Calculated properties

crystal, case, functional, remark, result
N-doped monoclinic Hf0.5Zr0.5O2 (P21/c) with N on 3.12% of anion sites and charge-compensating vacancies on 1.56% of O sites, "in-plane lattice fixed to the polar phase's (111) plane at +2% biaxial strain, most stable orientation of this phase, one Hf16Zr16O61N2 special quasirandom structure", DFT (PBEsol), not checked against measurements, "mean static permittivity (at fixed strain) 20.6; static permittivity normal to the film (at fixed strain, with its long axis at about 55° to the film's normal, its twofold axis at about 55° to the film's normal and the normal within its obtuse angle) 21.3; mean optical permittivity 5.37; lowest principal static permittivity (at fixed strain) 17.4; middle principal static permittivity (at fixed strain) 21.8; highest principal static permittivity (at fixed strain) 22.5"
polar Pca2₁ phase of HfO2 with 6.25 cat.% Al and 3.12 cat.% W, "stress-free, Hf29Al2WO64 SQS supercell, one configuration", DFT (PBEsol), -, mean static permittivity (at fixed strain) 23.6; static permittivity along the long axis a (at fixed strain) 19.8; static permittivity along b (at fixed strain) 26.2; static permittivity along the polar axis c (at fixed strain) 24.9
rutile TiO2 with 2 Y for Ti and 1 W for Ti in 16 formula units, "lowest arrangement found, stress-free, space group P1, the ideal rutile cell's axes a ≤ b, single domain at 0 K and fixed strain", DFT (PBEsol), "the same calculation in r2SCAN+rVV10 missed its lab check; the rutile cell can't hold a distortion that may lower it; the cell is polar, so this may be a frozen ferroelectric's response; undoped rutile TiO2 comes out much too soft", mean static permittivity 145; static permittivity along a 140; static permittivity along b 153; static permittivity along c 141
"germanium-doped tetragonal-phase Hf0.75Zr0.25O2 (P42/nmc), doping level 3.12% of cation sites", "stress-free, Hf23Zr8GeO64 SQS supercell, one configuration", r2SCAN meta-GGA, the same calculation in r2SCAN+rVV10 missed its lab check; functionals disagree widely, mean static permittivity (at fixed strain) 93.9; lowest principal static permittivity (at fixed strain) 17.9; middle principal static permittivity (at fixed strain) 113.5; highest principal static permittivity (at fixed strain) 150.4
"Sr-doped m-HfO2 (space group P21/c), 3.12 cat.% Sr, with 1.56% compensating and 3.12% uncompensated vacancies on the O sites", "stress-free, Hf31SrO61 SQS supercell, one configuration", DFT (PBEsol), not checked against measurements, mean static permittivity (at fixed strain) 18.9; mean optical permittivity 5.52; lowest principal static permittivity (at fixed strain) 15.7; middle principal static permittivity (at fixed strain) 19.5; highest principal static permittivity (at fixed strain) 21.5
perovskite GdScO3, "(111) film at 0% biaxial strain, space group Pnma, pseudocubic axes a ≤ b ≤ c, single domain at 0 K and fixed strain", DFT-LDA, not checked against measurements; functionals give different space groups, mean static permittivity 26.8; static permittivity normal to the film 25.0; static permittivity along a 29.6; static permittivity along b 25.4; static permittivity along c 25.4
t-HfO2 (space group P42/nmc) with 1.56% of the anion sites occupied by S, "variable-cell relaxation to zero stress, Hf32O63S supercell", r2SCAN+rVV10, "this method missed its lab check; the tetragonal cell is distorted, and is tetragonal only on average; the cell is held, and may deform if free; functionals disagree widely", mean static permittivity (at fixed strain) 57.6; lowest principal static permittivity (at fixed strain) 18.0; middle principal static permittivity (at fixed strain) 39.3; highest principal static permittivity (at fixed strain) 115.5
"P42/nmc-phase HfO2 whose cation sites are 6.25% Lu and whose O sites are 1.56% vacant, the vacancies compensating the dopant", "in-plane lattice fixed to the polar phase's (001) plane at +2% biaxial strain, most stable orientation of this phase, one Hf30Lu2O63 special quasirandom structure", DFT-LDA, "the same calculation in r2SCAN+rVV10 missed its lab check; the tetragonal cell is distorted, and is tetragonal only on average", "mean static permittivity (at fixed strain) 26.5; static permittivity normal to the film (at fixed strain, with its fourfold axis in the film's plane) 26.5; lowest principal static permittivity (at fixed strain) 17.8; middle principal static permittivity (at fixed strain) 26.5; highest principal static permittivity (at fixed strain) 35.2"
"tetragonal (P42/nmc) ZrO2 with Sr on 3.12% of the cation sites, compensating vacancies on 1.56% of the O sites and uncompensated vacancies on 3.12% of the O sites", "stress-free, one quasi-random Zr31SrO61 cell", DFT (PBEsol), "the same calculation in r2SCAN+rVV10 missed its lab check; the tetragonal cell is distorted, and is tetragonal only on average; the atoms moved further after the cell was relaxed, which leaves some stress", mean static permittivity (at fixed strain) 42.3; lowest principal static permittivity (at fixed strain) 23.8; middle principal static permittivity (at fixed strain) 38.5; highest principal static permittivity (at fixed strain) 64.5
tetragonal (P42/nmc) HfO2 with Y on 6.25% of the cation sites and P on 6.25% of the cation sites, "stress-free, one quasi-random Hf28Y2P2O64 cell", DFT-LDA, "the same calculation in r2SCAN+rVV10 missed its lab check; the tetragonal cell is distorted, and is tetragonal only on average", mean static permittivity (at fixed strain) 33.5; lowest principal static permittivity (at fixed strain) 22.4; middle principal static permittivity (at fixed strain) 36.0; highest principal static permittivity (at fixed strain) 42.3
polar Pca2₁ phase of Hf0.5Zr0.5O2 with 12.5 cat.% Tm and compensating vacancies on 3.12% of O sites, "stress-free, Hf14Zr14Tm4O62 SQS supercell, one configuration", HSE06 hybrid DFT, -, mean static permittivity (at fixed strain) 24.0; static permittivity along the long axis a (at fixed strain) 20.0; static permittivity along b (at fixed strain) 23.7; static permittivity along the polar axis c (at fixed strain) 28.2
polar Pca2₁ phase of ZrO2 with 12.5 cat.% Gd and compensating vacancies on 3.12% of O sites, "(001) film, εxx = εyy = +2%, single SQS cell (Zr28Gd4O62)", r2SCAN+rVV10, not checked against measurements; a more distorted form of the stress-free polar phase is lower, mean static permittivity (at fixed strain) 27.7; static permittivity normal to the film (at fixed strain) 31.4; mean optical permittivity 4.87; static permittivity along the long axis a (at fixed strain) 22.4; static permittivity along b (at fixed strain) 29.2; static permittivity along the polar axis c (at fixed strain) 31.4
tetragonal (P42/nmc) Hf0.75Zr0.25O2 with Sc on 12.5% of the cation sites and compensating vacancies on 3.12% of the O sites, "stress-free, one quasi-random Hf21Zr7Sc4O62 cell", r2SCAN meta-GGA, "the same calculation in r2SCAN+rVV10 missed its lab check; the tetragonal cell is distorted, and is tetragonal only on average", mean static permittivity (at fixed strain) 35.5; lowest principal static permittivity (at fixed strain) 21.1; middle principal static permittivity (at fixed strain) 35.9; highest principal static permittivity (at fixed strain) 49.6
"ZrO2:Y,H (P21/c monoclinic) with 6.25% cation-site Y and 3.12% anion-site H", "stress-free, Zr30Y2O62H2 SQS supercell, one configuration", r2SCAN+rVV10, -, mean static permittivity (at fixed strain) 19.1; lowest principal static permittivity (at fixed strain) 15.9; middle principal static permittivity (at fixed strain) 20.1; highest principal static permittivity (at fixed strain) 21.4
rutile TiO2 with 1 Ti replaced by W and 2 O by N in a supercell of 16 formula units, "lowest-energy arrangement found, fully relaxed cell, space group Fmm2, ideal rutile cell axes a ≤ b, monodomain at 0 K, strain held fixed", DFT (PBEsol), "the same calculation in r2SCAN+rVV10 missed its lab check; a very soft mode makes the permittivity uncertain along one axis; functionals disagree over twofold along one direction; the cell is polar, so this may be a frozen ferroelectric's response; undoped rutile TiO2 comes out much too soft", mean static permittivity 293; static permittivity along a 339; static permittivity along b 339; static permittivity along c 200
polar Pca2₁ phase of HfO2 with 6.25 cat.% Mg and 6.25 cat.% W, "stress-free, Hf28Mg2W2O64 SQS supercell, one configuration", r2SCAN meta-GGA, -, mean static permittivity (at fixed strain) 22.8; static permittivity along the long axis a (at fixed strain) 19.8; static permittivity along b (at fixed strain) 24.9; static permittivity along the polar axis c (at fixed strain) 23.9